Simulation summary

Ba4Mn3Cr(SO4)8 (C2); r2SCANh; r²SCANh bandgap E_g 2.94 eV